Computed values

r2SCAN gives Cd substituting for Ag (next to 8 Ag, 2 Al and 2 In) in Ag6InAl (space group P4/mmm) (1 in 24) a substitution energy of 0.0 eV. WC predicts that a magnesium-for-silver substitution (Mg$_{Ag}$) in AgCdLaP$_2$ (space group P3m1) (1/9 substitution) (remark: doubtful: it includes the strain energy of another functional's geometry) has a substitution energy of -0.6 eV. r2SCAN predicts that a copper-for-silver substitution (Cu$_{Ag}$) in AgGa$_2$LaRh (space group Cmme) (1/6 substitution) has a substitution energy of -0.4 eV. PBEsol predicts that a niobium-for-zinc substitution (Nb$_{Zn}$) in zinc aluminate spinel (1/8 substitution) has a substitution energy of 3.8 eV. PET-OMAD-S (machine-learned potential) predicts that a gold-for-palladium substitution (Au$_{Pd}$) in MgPd$_2$Pt (space group P4/mmm) (1/16 substitution) has a substitution energy of 0.0 eV. HSE06 predicts that a palladium-for-platinum substitution (Pd$_{Pt}$) in GeNi$_3$PtSi$_3$ (space group R3) (1/4 substitution) has a substitution energy of 0.1 eV. PBEsol predicts that an aluminum-for-nickel substitution (Al$_{Ni}$) (next to 4 Ir and 8 Ni) in IrNi$_2$Rh (space group P4mm) (1/16 substitution) has a substitution energy of -1.7 eV. PET-MAD-S 1.6 (machine-learned potential) gives Te substituting for As in BiAsSe (space group Pnma) (1 in 8) a substitution energy of 0.0 eV. PET-MAD-S 1.6 (machine-learned potential) predicts that Si substituting for Ga in Ba2Mg2Ga (space group P-1) (1 in 6) has a substitution energy of 0.1 eV. r²SCAN+rVV10 gives an iron-for-bismuth substitution (Fe$_{Bi}$) in Bi$_2$Cu$_2$InO$_4$Se$_2$ (space group I4/mmm) (1/8 substitution) a substitution energy of 0.4 eV. GAM predicts that an indium-for-silicon substitution (In$_{Si}$) in O$_7$Si$_2$V$_2$ (space group C2/m) (1/6 substitution) (remark: doubtful: it includes the strain energy of another functional's geometry) has a substitution energy of 4.5 eV. HSE06+D3(BJ) predicts that an aluminum-for-arsenic substitution (Al$_{As}$) in AsS$_2$Sb$_2$ (space group C2/m) (1/6 substitution) has a substitution energy of 0.6 eV. r2SCAN predicts that a tantalum-for-niobium substitution (Ta$_{Nb}$) (next to 3 C) in Al$_2$CNNb$_4$ (space group P$\bar{3}$m1) (1/16 substitution) has a substitution energy of 0.0 eV. r2SCAN gives N substituting for O (4-fold site) in BaCaCuBiO5 (space group P4mm) (1 in 20) a substitution energy of 3.9 eV. r2SCAN gives a gallium-for-aluminum substitution (Ga$_{Al}$) in AlNb$_5$ (space group C2/m) (1/4 substitution) a substitution energy of -0.1 eV. r²SCAN+SOC gives a gold-for-copper substitution (Au$_{Cu}$) in Al$_2$CuNi (space group Fm$\bar{3}$m) (1/8 substitution) (remark: doubtful: it includes the strain energy of another functional's geometry) a substitution energy of 0.3 eV. r²SCAN+D3(BJ)-ATM predicts that a silicon-for-mercury substitution (Si$_{Hg}$) in beta-mercury sulfide (space group F$\bar{4}$3m) (1/27 substitution) (remark: doubtful) has a substitution energy of 0.0 eV. r²SCAN+rVV10+SOC predicts that Te substituting for S in β-GaS (space group P63/mmc) (1 in 16) (remark: doubtful: it includes the strain energy of another functional's geometry) has a substitution energy of 1.2 eV. PBEsol gives an arsenic-for-bismuth substitution (As$_{Bi}$) (site 1 of 3) in Bi$_5$La$_6$Sb (space group C2/m) (1/15 substitution) a substitution energy of -0.7 eV. PET-OMat-S (machine-learned potential) gives a barium-for-lanthanum substitution (Ba$_{La}$) (site 1 of 3) in La$_5$S$_8$Y$_3$ (space group R$\bar{3}$m) (1/10 substitution) a substitution energy of 1.0 eV. LDA gives a palladium-for-cobalt substitution (Pd$_{Co}$) (next to 8 Si) in Co$_3$Si$_5$V (space group I$\bar{4}$m2) (1/12 substitution) (remark: doubtful: it includes the strain energy of another functional's geometry) a substitution energy of 0.6 eV. LDA gives an aluminum-for-tin substitution (Al$_{Sn}$) in S$_4$SnTi (space group Pnc2) (1/4 substitution) (remark: doubtful: it includes the strain energy of another functional's geometry) a substitution energy of -1.7 eV. HSE06+D3(BJ) predicts that Sb substituting for S (next to 1 Hf and 2 Zr) in HfZr3S4Se4 (space group P3) (1 in 12) (remark: doubtful: it includes the strain energy of another functional's geometry) has a substitution energy of 3.5 eV. AM05 gives Fe substituting for Ru in Ta3Ru (space group Pm-3n) (1 in 8) (remark: doubtful: it includes the strain energy of another functional's geometry) a substitution energy of 0.8 eV. r2SCAN predicts that a cobalt-for-vanadium substitution (Co$_{V}$) (12-fold site) in LaOSe$_2$V (space group C2/m) (1/6 substitution) has a substitution energy of 2.6 eV. PBEsol gives Pb substituting for Sn in PtCuZn3Sn2 (space group P63/mmc) (1 in 12) a substitution energy of 0.7 eV. r2SCAN gives a manganese-for-rhodium substitution (Mn$_{Rh}$) in Co$_7$Rh (space group Fm$\bar{3}$m) (1/4 substitution) a substitution energy of -0.2 eV. r2SCAN predicts that a magnesium-for-copper substitution (Mg$_{Cu}$) in BiCs$_4$Cu$_2$Sb (space group Amm2) (1/8 substitution) (remark: doubtful) has a substitution energy of 0.3 eV. r2SCAN gives Bi substituting for Zn in Ag2ZnI4 (space group Pmn21) (1 in 4) a substitution energy of 1.9 eV. r2SCAN gives a titanium-for-yttrium substitution (Ti$_{Y}$) (site 1 of 2) in GaTe$_5$Y$_6$ (space group C2/m) (1/18 substitution) (remark: doubtful) a substitution energy of 2.0 eV. r2SCAN gives a carbon-for-boron substitution (C$_{B}$) (6-fold site) in B$_4$Ir$_3$Zr (space group P6$_3$/m) (1/16 substitution) a substitution energy of 2.6 eV. r2SCAN gives Sc substituting for Lu in LuPt2Si2 (space group P4/nmm) (1 in 8) a substitution energy of 0.3 eV.